First-principles data

Formula & Space group & System & Method & Remark & Result \\
\hline
gas-phase dissociative ionization e⁻ + SbH2(NMe2) → SbH(NMe2)⁺ + H + 2 e⁻ & - & - & ωB97M-V//ωB97X-D3(BJ) & not checked against measurements & thermochemical threshold energy at 0 K 9.44 eV \\
N on O's site in amorphous Ga2O3 & - & at an O site originally bonded to Ga at 1.82 Å, Ga at 1.84 Å, Ga at 1.89 Å & DFT-r2SCAN & a learned potential made the glass; not checked against measurements, and a related check on crystals missed; one site in one model & transition level above valence band (+1/-1) 1.30 eV \\
ScAl$_{7}$N$_{8}$ & Cm & Mo substituting for Sc (MoSc), chemically ordered alloy & r2SCAN with HSE06 band edges & such peaks were too low in GaN & emission peak if radiative (electron capture at charge +2) 2.57 eV \\
clean amorphous InGaZnO$_{4}$ & - & F atom (in a molecule with no bond to the surface; bonded to C; one of 3 alike) of intact adsorbed CHF3, adsorbed at a surface density of 0.86 × 10¹⁴ per cm² & HSE06 ΔSCF on r2SCAN+rVV10 geometries & not checked against measurements; one small patch, and a learned potential made the glass & core-level F 1s binding-energy shift (relative to F bonded to C in gaseous CHF3) -0.29 eV \\
indium gallium oxide (amorphous, 3 In per 1 Ga) & - & In atom (bonded to 6 O at 2.11 to 2.43 Å), defect-free quenched configuration #3 & r2SCAN with semicore states & such values missed their lab check, which had only other elements; a learned potential made the glass & quadrupole coupling C_Q of ¹¹⁵In 246 MHz \\
[Ce(C$_{4}$H$_{4}$O$_{6}$)(H$_{2}$O)$_{6}$]²⁺(aq) & - & square antiprismatic, singlet, ligand bound by 1 alcohol O and 1 carboxyl O, protonated at alcohol O and carboxyl O; ligand, in any protonation state: L-tartrate & B3LYP-D4/C-PCM with no outer waters & - & O-H bond length of the most positive H 0.971 Å; zero-point energy 619.5 kJ/mol; coordination number of Ce 8 \\
clean (001) face of HfO$_{2}$ in the monoclinic phase & - & O atom (in O2; bonded to O, and to 2 Hf of the surface; O-O 1.40 Å, O-surface Hf 2.19 to 2.30 Å) of reacted O3 (split into O2 (on Hf) and O (on Hf and O)), adsorbed at a surface density of 0.95 × 10¹⁴ per cm² & r2SCAN ΔSCF on r2SCAN+rVV10 geometries & not checked against measurements; the surface is metastable, as it has a lower form; other products may be lower; less sure, as electrons probably drifted into a level that the hole pulls down & core-level O 1s binding-energy shift (relative to O bonded to O in gaseous O3) -3.43 eV; final-state (screening) part of the O 1s shift (relative to O bonded to O in gaseous O3) -3.12 eV \\
am-In$_{2}$O$_{3}$ & - & O atom (neighbours In at 2.05 Å (which has 4 O), In at 2.07 Å (5 O), In at 2.08 Å (5 O)), defect-free quenched configuration #2 & DFT-r2SCAN & not checked against measurements; a learned potential made the glass & initial-state O 1s binding-energy shift (relative to its element's mean in the defect-free film) -0.11 eV \\
gaseous BH2Me & - & - & PBE0-D3(BJ) & - & B-H distance (centre to ligand) 1.198 Å; B-C distance (centre to ligand) 1.548 Å; intrinsic atomic orbital charge on the central B 0.08 e; Bader charge on the central B 1.94 e \\
gas-phase dissociative electron attachment e⁻ + toluene → C7H7 (SMILES Cc1[c]cccc1) + H⁻ & - & - & B2GP-PLYP-D3(BJ)//ωB97X-D3(BJ) & not checked against measurements & thermochemical threshold energy at 0 K 4.26 eV \\
free-standing h-BN monolayer with one N vacancy and one Ne atom on its surface & - & the relaxed defect's two sides differ, and one is called the upper, in its physisorption well on the upper side & RPBE-D3(0) on r2SCAN+rVV10 geometries & - & net spin moment 1 μB \\
aluminum replacing zirconium paired with a vacancy of oxygen at the 180-degree domain wall on (100) in polar orthorhombic (Pca21) ZrO$_{2}$ & - & DW with no tetragonal-mode reversal or polar-layer shift, charge state +1, complex at (0, 0, 0) and (0.25, -0.25, 0.25) of the nonpolar parent, 3-coordinate O site, 51 Å² of DW per complex & LDA on r2SCAN+rVV10 geometries & not checked against measurements; the defect partly reverses its neighbours; the wall slides freely from some places; the fixed cell favours places midway through a step; uncorrected for its images' field, which can attract the wall & binding energy to the wall (positive if they attract) 0.243 eV \\
amorphous SiO$_{2}$ surface with an OH density of 4.1 nm⁻² & - & reaction O-H* + GeCl4 → O-GeCl3* + HCl, 1.45 nm² supercell & ωB97M-V//r2SCAN+rVV10 with a CCSD(T) cluster correction & not checked against measurements; one patch of a glass that a learned potential made; the slab has a lower form & reaction energy (from the separated reactants to the adsorbed products) -0.27 eV; reaction energy (from the separated reactants to the separated products) 0.03 eV; desorption energy of the gaseous product 0.29 eV \\
N_O defect in a-In-Zn-O (In/Zn = 2/1) & - & relative to half a molecule each of N$_{2}$ and O$_{2}$, electron chemical potential at the CBM, O site with original nearest neighbours Zn at 2.07, 2.10 Å and In at 2.17, 2.32 Å & DFT-r2SCAN & a learned potential made the glass; not checked against measurements, and a related check on crystals missed; one site in one model; in a larger cell the conduction band may take its electrons & formation energy (charge -1) 4.54 eV \\
ZrPtGa & P-62c & after r2SCAN structural relaxation & PBEsol + Boltzmann transport with a constant mean free path & the same calculation in r2SCAN missed its lab check; so anisotropic that a polycrystal's value can lie far from the mean & ordinary weak-field Hall coefficient at 295 K (negative if electron-like) (field along a) -8.63 ×10⁻¹⁰ m³/C; ordinary weak-field Hall coefficient at 295 K (negative if electron-like) (field along c) -2.46 ×10⁻¹⁰ m³/C; ordinary weak-field Hall coefficient at 295 K (negative if electron-like) (averaged over directions) -6.57 ×10⁻¹⁰ m³/C \\
gas-phase Pt(CH$_{2}$CHCH$_{2}$)$_{2}$ + SiH$_{2}$Cl$_{2}$ ligand-exchange product complex before dissociation into Pt(CH$_{2}$CHCH$_{2}$)Cl and SiH$_{2}$ClCH$_{2}$CHCH$_{2}$ & - & in the singlet electronic state & PW6B95-D3(BJ)//ωB97X-D3(BJ) & not checked against measurements & enthalpy at 298 K relative to the separated reactants -36.4 kJ/mol \\
pristine Ru(0001) & - & reaction SiMe2(tBu)(NMe2) → C8H20NSi* + H* (by C-H scission; SiMe2(tBu)(NMe2) = (tert-butyl)(dimethylamino)dimethylsilane), lateral cell area 1.01 nm², under 10 Pa of gas & transition-state theory on r2SCAN+rVV10 & this method missed its lab check on sticking probabilities & Arrhenius activation energy of the reaction from the adsorbed state (250 °C) 0.22 eV; log10 of the prefactor of the reaction from the adsorbed state in s⁻¹ (250 °C) 12.6; log10 of the rate constant of the reaction from the adsorbed state in s⁻¹ (250 °C) 10.4; log10 of the reverse rate constant in s⁻¹ (250 °C) 1.7; log10 of the reaction probability per collision (250 °C) 0.0 \\
WO3 & P21/c & interstitial C & DFT-r2SCAN & a lower state may be missing & unpaired electrons (charge +4) 0.0; unpaired electrons (charge +3) 1 \\
Ti vacancy in a stack of amorphous HfO2 between TiN(001) electrodes with 5.2 more O per nm² & - & outermost electrode layer at interface 1, site coordinated by 5 N + 1 O, 8.6×10¹³ cm⁻² & DFT-PBEsol & one site in one model; includes another atom's leaving its site; not checked against measurements & formation energy at the electrode's Fermi level (against hcp Ti) 5.02 eV \\
lithium substituting for zinc at the 180-degree domain wall on (11-20) in wurtzite ZnO & - & IDB in the armchair configuration, defect charge q = -1, DW area of 116 Å² per defect & HSE06 on r2SCAN+rVV10 geometries & not checked against measurements; uncorrected for its images' field, which can attract the wall & binding energy to the wall (positive if they attract) 0.025 eV; size of its energy difference between the two domains 0.001 eV \\
bare TiN(100) & - & Cl atom (bonded to Zr, and to Ti of the surface; one of 4 alike) of intact adsorbed ZrCl4, coverage 0.86 per nm² & r2SCAN+rVV10 & - & bond length Cl-Zr 2.49 Å; bond length Cl-Ti (to the surface) 2.58 Å; height above the adsorbate-free surface's top heavy atom 2.5 Å \\
MoOCl4 adsorbed on Mo/N-terminated β-Mo2N(001) & - & - & RPBE//rev-vdW-DF2 & the same calculation in rev-vdW-DF2 missed its lab check; some starts fell apart, so it may be short-lived & adsorption energy (negative if bound) -4.34 eV; formation energy (against Mo(s), HCl(g), H2O(g) and H2(g)) -5.02 eV \\
*CH$_{3}$CHCO + *O → *CH$_{2}$CHCO + *OH on Co(0001) & - & - & rev-vdW-DF2 & this method missed its lab check & activation barrier from the separately adsorbed reactants 1.32 eV \\
solid W(C3H6N2)(CO)5 (C3H6N2 has SMILES [C-]1=[NH+]CCN1) & - & molecular crystal, space group P-1, 2 formula units per primitive cell & rev-vdW-DF2 & this method missed its lab check on differences between like compounds; melting and decomposition are ignored; this method overstates metal-organics' vapor pressures, on average over tenfold; a very soft mode may overstate the entropy and pressure; this functional's sublimation energies depend on the pseudopotentials & log10 of the vapor pressure in Pa (25 °C) -2.6; log10 of the vapor pressure in Pa (75 °C) 0.2; log10 of the vapor pressure in Pa (125 °C) 2.4; log10 of the vapor pressure in Pa (175 °C) 4.0; sublimation temperature at a vapor pressure of 1 Torr 392 K \\